Ru(0001), with a quarter layer of O in hcp hollows (2×2), reaction Ru(EtCp)2 → C14H17Ru* + H* (by C-H scission, with the H going to the surface's O; Ru(EtCp)2 = bis(ethylcyclopentadienyl)ruthenium) at a full inhibitor layer of butanethiol (bound by BuSH → C4H9S* + ½ H2; 5.7 per nm²), 1.76 nm² cell, gas at 10 Pa; transition-state theory on r2SCAN+rVV10 (remark: not checked against measurements; from a constrained structure, not a true saddle; the inhibitors move aside, over an unknown barrier; with estimated vibrations); Arrhenius E_a of the reaction from the adsorbed state at 250 °C 4.73 eV; log10(A / s⁻¹) for the reaction from the adsorbed state at 250 °C 13.5; log10[k(250 °C)/s⁻¹] for the adsorbed precursor state reacting -32.1; log10 γ (γ = reaction probability per collision) at 250 °C -46.2
bare (100) face of TiN, reaction [C4H11Si]* + Ru(tmm)(CO)3 → [C4H11Si]Ru(tmm)(CO)2* + CO (Ru(tmm)(CO)3 = tricarbonyl(trimethylenemethane)ruthenium) at a full inhibitor layer of butylsilane (bound by SiH3(nBu) → SiC4H11* + ½ H2; 5.6 per nm²), less one molecule per cell,, 1.78 nm² surface unit cell; rev-vdW-DF2//r2SCAN+rVV10 (remark: not checked against measurements; from a constrained structure, not a true saddle); apparent activation energy relative to the separated reactants 4.35 eV; surface reaction barrier starting from the adsorbed state 4.81 eV
bare W(110), reaction C2H5S* → C2H5* + S* at a full inhibitor layer of diethyl sulfide (bound by Et2S → C2H5S* + C2H5*; 2.7 per nm²), 1.48 nm² cell; transition-state theory on rev-vdW-DF2//r2SCAN+rVV10 (remark: r2SCAN+rVV10 missed its lab check on layers' densities and losses; the products may lie far above their lowest places; with estimated vibrations); log10(k_rev/s⁻¹) at 250 °C 3.0
a-HfO2 (6.7 OH/nm²), reaction O-[C4H12NSi]* + Hf(NO3)4 → O-Hf(NO3)3* + [C4H12NSi]NO3 at a full inhibitor layer of bis(dimethylamino)dimethylsilane (bound by SiMe2(NMe2)2 + H* → SiC4H12N* + C2H7N; 1.7 per nm²), 1.19 nm² surface unit cell; HSE06-D3(BJ)//r2SCAN+rVV10 (remark: not checked against measurements; one patch of a glass that a learned potential made); ΔE_rxn (separated reactants → adsorbed products) -0.27 eV; energy of the separated products relative to the separated reactants 0.02 eV
bare Cu(111) surface, reaction C6H9* + H2 → BuCCH + H* at a full inhibitor layer of 1-hexyne (bound by BuCCH → C6H9* + ½ H2; 6.1 per nm²), 1.48 nm² surface unit cell; optB88-vdW//r2SCAN+rVV10 (remark: r2SCAN+rVV10 missed its lab check on layers' densities and losses; a higher saddle may lie on the way; a lower path may exist); apparent activation energy relative to the separated reactants 1.41 eV; max ΔE‡ from a minimum on the path 1.17 eV
a-SiO2 (4.1 OH/nm²), bis(N,N'-diisopropylacetamidinato)manganese adsorbed on a full inhibitor layer of (dimethylamino)trimethylsilane (bound by SiMe3(NMe2) + H* → SiC3H9* + C2H7N; 2.8 per nm²), less one molecule per cell,, 1.45 nm² surface unit cell; transition-state theory on HSE06-D3(BJ)//r2SCAN+rVV10 (remark: not checked against measurements; crowded by its periodic images; one patch of a glass that a learned potential made; the slab has a lower form; with estimated vibrations); Arrhenius activation energy for molecular desorption (250 °C) 0.85 eV; log10[k_des,mol (s⁻¹)] at 150 °C 9.8; log10[k_des,mol (s⁻¹)] at 250 °C 11.8; log10[k_des,mol (s⁻¹)] at 350 °C 13.1